LaScS3 in Pnma; r2SCAN meta-GGA; energy separation between the two highest valence bands 0.08 eV
LaWO4F in C2/m; r2SCAN meta-GGA; effective hole mass 11° away from the [101] direction 13 m₀; effective hole mass 9° away from the [10−1] direction 19 m₀
CsK2LiCl4 in Cmcm; r2SCAN+rVV10; mean Bader basin volume V_Bader of Cs 39.6 Å³; mean Bader basin volume V_Bader of K 20.8 Å³; mean Bader basin volume V_Bader of Li 3.7 Å³; mean Bader basin volume V_Bader of Cl 38.6 Å³
Mg3Ag3Zn2 in Immm; r2SCAN meta-GGA; ρλ product along the least favorable axis 11.7 ×10⁻¹⁶ Ω m²